Q: What does r2SCAN+rVV10 give for LiBrO₃ [#4]?
A: The energy above the ground-state hull is 92 meV/atom, the E_coh is 2.97 eV/atom and the volumetric mass density is 3.03 g/cm^3.
As measured, LiBrO3 (phase not stated) has a density of 3.62 g/cm³ (298 K, pycnometry).

Q: What does r2SCAN give for NH4GdP4O12 [C2/c]?
A: The total magnetic moment per atom is 0.32 μB per atom.

Task: estimate the r2SCAN+U result for Rb2Tl3PuO6 [C2/m].
Answer: average volume per atom 20.4 Å³/atom

Q: What does r2SCAN give for Ni₃BaGe₂ [#194]?
A: The absorptive part of the interband relative permittivity at 0.5 eV is 42, the absorptive part of the interband relative permittivity at 0.75 eV is 22, the absorptive part of the interband relative permittivity at 1 eV is 20, the absorptive part of the interband relative permittivity at 1.25 eV is 16, the absorptive part of the interband relative permittivity at 1.5 eV is 12 and the absorptive part of the interband relative permittivity at 2 eV is 10.

Task: estimate the r2SCAN result for Au₃Ag₄Pd₂ [#12].
Answer: Pd–Au nearest-neighbor distance 2.81 angstrom, Pd–Ag nearest-neighbor distance 2.83 angstrom and Ag–Au nearest-neighbor distance 2.85 angstrom

Task: estimate the r2SCAN+U result for OsPaCo₂O₈ [#65].
Answer: hole effective mass along the c axis 0.73 m₀ and b-axis hole effective mass 1.0 m₀

Q: What does r2SCAN give for ordered Ba₀.₅Sr₀.₅Pd₂ [#216]?
A: The reflection dip wavelength λ_dip is 660 nm and the reflectance at the dip is 51 %.

Task: estimate the HSE06 result for Cs₂PtC₄N₄Br₂ [#15].
Answer: calculated minimum direct energy gap 3.64 eV, calculated electronic band gap E_g with SOC included 3.41 eV and calculated minimum direct band gap with spin-orbit coupling 3.55 eV

Q: What does r2SCAN give for PdGdKO₃ [#12]?
A: The total magnetic moment per atom is 0.00 μB per atom.

Task: estimate the r2SCAN shifted to the HSE06 gap result for K₃CaCO₇P [#11].
Answer: RI at 589 nm (along b) 1.52, refractive index at 589 nm for light polarized almost perpendicular to the bc plane 1.58 and refractive index at 589 nm at 5° to the c axis 1.59

Q: What does r2SCAN give for EuFeOSe [P4/nmm]?
A: The Re ε_r at 633 nm wavelength is 6.5 and the Im(ε) at 633 nm is 7.9.

Q: What does r2SCAN+rVV10 give for C30H30Er2N2O16 [P-1] (remark: 4f levels left out)?
A: The energy above the ground-state hull is 147 meV/atom and the volumetric mass density is 2.17 g/cm^3.

Q: What does r2SCAN give for MnK₃O₃Se [#161]?
A: The ratio of bulk to shear moduli (K/G) is 2.05, the v_l is 4.03 km s⁻¹, the v_t is 2.19 km s⁻¹, the v_m is 2.45 km s⁻¹, the T_Debye is 260 K and the minimum lattice thermal conductivity is 0.60 W/(m·K).

Q: What does r2SCAN give for Au₄RhSc₅ [#123]?
A: The absorptive part of the interband relative permittivity at 3 eV is 7.0 and the absorptive part of the interband relative permittivity at 5 eV is 8.4.

Q: What does HSE06 give for ordered Rb₀.₅K₀.₅ReO₄ [#12]?
A: The calculated minimum direct energy gap is 5.99 eV, the calculated electronic band gap E_g with SOC included is 5.88 eV and the calculated minimum direct band gap with spin-orbit coupling is 5.97 eV.

Q: What does r2SCAN+rVV10 give for C₁₀H₁₈OS₄ [#4]?
A: The number of 3p electrons per sulfur atom in filled states is 4.0 and the occupied S 3p band center relative to the valence band maximum is -2.33 eV.